DFT results

| Formula | Symmetry | Case | Theory | Remark | Result |
|---|---|---|---|---|---|
| Mg$_2$AsI$_6$Br | P$\bar{1}$, triclinic | - | r²SCAN with independent particles and HSE06's gap | - | Abbe's number 13.2; difference in optical absorption threshold between polarizations 0.12 eV; high-frequency dielectric constant ε$_∞$ in the independent-particle approximation 3.74; theoretical maximum solar cell efficiency for a film 500 nm thick 1.9 %; abs. coeff. (589 nm) 0.00 per μm |
| TaAlNa$_2$O$_5$ | Cc, monoclinic | - | r²SCAN | - | ρ$_{calc}$ 5.14 g/cm³; decomposition energy (negative if stable) 20 meV atom⁻¹; cohesive energy 5.94 eV per atom |
| GaSO3Cl2F | P1 | - | HSE06 | - | calculated smallest valence-to-conduction band separation at the same k-point 6.12 eV |
| MgCo2O4 | Fd-3m | temperature: 300 | r²SCAN | - | lattice contribution to the c-axis thermal conductivity at 300 K from Boltzmann transport theory at the r2SCAN level 64.18 W/m-K; r2SCAN lattice thermal conductivity to linear CTE ratio κ$_L$/α at 300 K 14.23 MW/m |
| Y2ZrN2F2 | R-3m | - | r²SCAN+D4 | - | ρ$_{calc}$ 5.93 g/cm³; N(E$_F$) 0.182 per eV per atom |
| Ni$_5$GeO$_{10}$B$_2$ | Pnma, orthorhombic | - | r²SCAN+U | - | largest local moment 1.70 μB; saturation magnetisation μ_0M_s 0.00 T; magnetic energy difference ΔE = E$_{other}$ − E$_{FM}$ (lowest-energy other order) -18.2 meV per magnetic atom |
| Mg$_2$YKSe$_4$ | P$\bar{3}$m1, trigonal | - | HSE06 | - | calculated smallest valence-to-conduction band separation at the same k-point 3.33 eV |
| Mg$_3$As$_2$ | Ia$\bar{3}$, cubic | - | TASK | - | calculated TASK band gap indirectness (E$_{dir}$ − E$_g$) 0.00 eV |
| ordered Mg$_{0.5}$Cd$_{0.5}$Se$_2$ | P2$_1$/c, monoclinic | - | r²SCAN+rVV10 | - | shear modulus μ 29 GPa; Young's modulus (Y) 75 GPa |
| YZrO3 | C2 | (21-1) surface | r²SCAN | - | E$_{surf}$ 0.97 J/m² |
| SiS | Cmc2$_1$, orthorhombic | - | r²SCAN+rVV10 | - | bulk modulus B$_0$ 31 GPa |
| Ir$_2$Sc$_2$Ba$_3$O$_{12}$ | Pn$\bar{3}$m, cubic | - | r²SCAN | - | ρ$_{calc}$ 6.80 g/cm³; decomposition energy (negative if stable) 29 meV atom⁻¹; cohesive energy 5.68 eV per atom |
| Ir$_2$Si$_3$S$_3$ | R$\bar{3}$, rhombohedral | - | HSE06 | - | calculated smallest valence-to-conduction band separation at the same k-point 2.12 eV |
| MgPo(21$\bar{3}$0) slab | P6$_3$mc, hexagonal | - | r²SCAN+rVV10 | - | E$_{surf}$ 0.36 J/m² |
| Th$_4$Sm$_2$LaN$_7$ | P1, triclinic | - | r²SCAN, for the best-conducting or the mean polarisation | - | lowest plasmon energy (best-conducting or mean polarization) 2.08 eV |
| Be$_3$CdTe$_4$ | P$\bar{4}$m2, tetragonal | - | r²SCAN | - | ρ$_{calc}$ 5.29 g/cm³; decomposition energy (negative if stable) 42 meV atom⁻¹; cohesive energy 3.14 eV per atom |
| Sn$_3$CsSb$_3$ | Pnma, orthorhombic | - | HSE06 | - | calculated band gap E$_g$ 0.90 eV |
| Bi$_2$SnMg$_4$Ca | P6$_3$/mmc, hexagonal | - | strained cells' stresses (r²SCAN) | - | longitudinal elastic constant c$_l$ (input to AMSET) 70 GPa |
| Ba$_5$B$_4$O$_{10}$F$_2$ | C2/c, monoclinic | - | r²SCAN | - | net magnetic moment μ 0.00 Bohr magnetons per atom |
| CsRbLuGaO4 | Pca21 | - | r²SCANh, of the electrons alone, at long wavelengths | - | refractive index n 1.733; double refraction 0.006 |
| alpha-NbO$_2$(101) slab | I4$_1$/a, tetragonal | - | r²SCAN | perhaps lowered by a distortion | E$_{surf}$ 1.29 J/m² |
| ordered Mg$_{2.75}$Hg$_{0.25}$As$_2$ | Cc, monoclinic | - | HSE06 | - | calculated band gap E$_g$ 1.64 eV |
| TaCaBaN$_3$ | C2/c, monoclinic | - | HSE06 | - | calculated band gap E$_g$ 2.61 eV |
| CsSbTe(111) slab | P2$_1$/m, monoclinic | - | PBEsol | - | work function 3.55 eV |
| K4AgAu | I422 | - | PBEsol | - | bulk modulus B$_0$ 14 GPa |
| AlRe3O12 | R3 | (01-12) surface | r²SCAN | perhaps lowered by a distortion | E$_{surf}$ 0.39 J/m² |
| GaAgP$_2$S$_6$ | P$\bar{3}$1c, trigonal | - | MPB, on r²SCAN with the gap of HSE06 | - | lower wavelength bound of a waveguide's anomalous-dispersion regime 721 nm |
| Ca4Sc2Pb2CO | P4/mmm | - | r²SCAN | - | net magnetic moment μ 0.00 Bohr magnetons per atom |
| SnCo$_2$Zr$_2$Te | P$\bar{4}$m2, tetragonal | - | HSE06 | - | calculated smallest valence-to-conduction band separation at the same k-point 1.40 eV |
| AuCsGe$_2$Cl$_6$ | Pa$\bar{3}$, cubic | - | r²SCAN | - | ρ$_{calc}$ 3.69 g/cm³; decomposition energy (negative if stable) -4 meV atom⁻¹; cohesive energy 3.15 eV per atom |
| PdCa$_2$Na$_7$ | Cmcm, orthorhombic | - | r²SCAN | - | spectral width of the hyperbolic region 0.00 eV; chroma C* 9; perceptual lightness L* 93; color coordinate a* 0.00; b* 9; lowest plasma energy ħω_p over all polarisations 3.41 eV |
| SnBiSe$_2$ | R$\bar{3}$m, rhombohedral | - | r²SCAN+rVV10 | - | V/N 27.1 Å³/atom |